* Ga2 Rh3 Sr1 in P6/mmm: PBEsol with the coupling to phonons Sommerfeld coefficient γ 11.72 mJ/(mol K²)
* Hg1 S4 Sn1 Tl2 in I4̄2m: r2SCAN volume 26 Å³ per atom
* LiHg2In in P4/mmm: r2SCAN+rVV10, from the optical spectrum plasma energy of the free electrons 8.84 eV
* As2 Au2 Cu1 K3 in C2/m: HSE06 calculated band gap 1.4 eV
* I1 Mg2 Sb1 in P3̄m1: r2SCAN+rVV10 density 4.15 g/cm³, energy above competing phases 39 meV/atom, cohesive energy 2.70 eV/atom
* CsNi3TlSe2 in R-3m: r2SCAN largest atomic moment 0.51 μB, magnetisation 0.00 T, size of the spin polarisation at Fermi level 54 %, lead of parallel spins over the best other order -34 meV per magnetic atom
* In2(TeO3)3 in Pnma: r2SCAN static dielectric constant 16
* H5 Na2 Ta1 in R3̄m: r2SCAN density 4.85 g/cm³, energy above competing phases 46 meV/atom, cohesive energy 2.92 eV/atom, states at Fermi level 0.13 per eV per atom